{"compound": "SnAlFe", "space_group": "I4mm", "system": "(001)-plane biaxial strain: +0.75%", "method": "GGA-PBEsol", "strain normal to the (001) plane [%]": -0.890}
{"compound": "Ta4Sn4TeSe3", "space_group": "I4mm", "system": "(001)-plane biaxial strain: +1%", "method": "r2SCAN+D3(BJ)", "strain normal to the (001) plane [%]": -0.425}
{"compound": "CoOs4Hf5", "space_group": "P4/mmm", "system": "(001)-plane biaxial strain: -3%", "method": "GGA-PBEsol", "strain normal to the (001) plane [%]": 3.529}
{"compound": "WTiRb2N4", "space_group": "I-4", "system": "(001)-plane biaxial strain: -1%", "method": "HSE", "strain normal to the (001) plane [%]": 0.987}
{"compound": "C16H24Cl2N2O4", "space_group": "P-1", "system": "(001)-plane biaxial strain: +2%", "method": "HSE06+D3", "strain normal to the (001) plane [%]": -1.970}
{"compound": "MoPd4", "space_group": "I4/m", "system": "+2% biaxial strain in the (001) plane", "method": "r²SCAN", "strain normal to the (001) plane [%]": -2.508}
{"compound": "Na2FeC5N6H4O3", "space_group": "Pnnm", "system": "(001)-plane biaxial strain: -3%", "method": "GGA-PBEsol", "strain normal to the (001) plane [%]": 2.479}
{"compound": "ZnPt6Sb", "space_group": "P4/mmm", "system": "(001)-plane biaxial strain: -1.2%", "method": "r²SCAN", "strain normal to the (001) plane [%]": 1.509}
{"compound": "ZnHg4SeTe4", "space_group": "I-4m2", "system": "(001)-plane biaxial strain: -1%", "method": "r²SCAN", "strain normal to the (001) plane [%]": 1.341}
{"compound": "Mn2BaGe2", "space_group": "I4/mmm", "system": "(001)-plane biaxial strain: -1%", "method": "GGA-PBEsol", "strain normal to the (001) plane [%]": 1.460}
{"compound": "LaPtIn4Ga2", "space_group": "P4/mmm", "system": "-3% biaxial strain in the (001) plane", "method": "r²SCAN", "strain normal to the (001) plane [%]": 3.139}
{"compound": "La4O3", "space_group": "I4/mmm", "system": "(001)-plane biaxial strain: +0.5%", "method": "r²SCAN", "strain normal to the (001) plane [%]": -0.506}
{"compound": "CuRuCaSi2", "space_group": "I-4m2", "system": "(001)-plane biaxial strain: -1.5%", "method": "r²SCAN", "strain normal to the (001) plane [%]": 1.519}
{"compound": "CuAu-ordered InGaP2", "space_group": "P-4m2", "system": "-2.4% biaxial strain in the (001) plane", "method": "GGA-PBEsol", "strain normal to the (001) plane [%]": 2.350}
{"compound": "NiCoFe14", "space_group": "I4/mmm", "system": "(001)-plane biaxial strain: +1%", "method": "GGA-PBEsol", "strain normal to the (001) plane [%]": -1.009}
{"compound": "SnNd2LaO", "space_group": "P4/mmm", "system": "(001)-plane biaxial strain: -1%", "method": "GGA-PBEsol", "strain normal to the (001) plane [%]": 0.614}